Calculated properties

When the Zn-Cu pair (Zn(Si)–Cu(i)) in elemental silicon-I (net charge +1, S = 1 spin state, roughly trigonal (C_3v)) is calculated with PBEsol on HSE06 geometries (remark: the ground state is unsure; probably depends on the cell's size), the sum of Cu atomic spin populations is 0.08 electrons, the sum of Si atomic spin populations is 1.80 electrons and the sum of Zn atomic spin populations is 0.12 electrons. When the reaction 1/2 O2(g) → O(surface) on initially bare Cu(110), after adsorbing 1.4 O per nm² (0.72 nm² cell) is calculated with RPBE//r²SCAN+rVV10 (remark: r2SCAN+rVV10 missed its lab check), the mean differential reaction energy over the range from zero to this coverage is -1.16 eV. When the B_Ga–Sc_Ga defect pair at the (10-10) 180° domain wall in wurtzite GaN (zigzag-type inversion domain wall (IDB*), charge 0, defect occupying (0.333, 0.667, 0) and (-0.333, 0.333, -0.5) of the non-polar reference cell, one per 99 Å² of wall) is calculated with r²SCAN+rVV10, the d_min(B) at the lowest-energy domain-wall site is 1.60 Å, the q_Bader(B) at the most stable domain-wall site is 2.21 e, the d_min(Sc) at the lowest-energy domain-wall site is 2.04 Å, the q_Bader(Sc) at the most stable domain-wall site is 1.90 e, the min. B bond length (preferred domain) is 1.61 Å and the B Bader charge in the more stable domain is 2.20 e. When the F-F pair (F(O)–F(i)) in baddeleyite-type hafnium dioxide (charge +1, spin 1/2, on the O site with 3 Hf at a mean 2.08 Å, about C1 symmetry, nucleus: Hf with 7 O at 2.04 to 2.24 Å, 4.24 Å from the atom with the most spin) is calculated with PBEsol on HSE06 geometries (remark: a lower, rearranged state exists), the local spin population from Voronoi analysis is 0.007 electrons.